Ho<sub>2</sub>O<sub>2</sub>(CN<sub>2</sub>) [P-3m1, No. 164] by r2SCAN meta-GGA -> EFG V<sub>zz</sub> (C) -4.24 ×10²¹ V/m², η of the EFG at C 0.00, EFG V<sub>zz</sub> (O) -0.70 ×10²¹ V/m², η of the EFG at O 0.00, O quadrupolar coupling constant C<sub>Q</sub> (absolute value) 0.434 MHz, max. NQR freq. (O) 0.130 MHz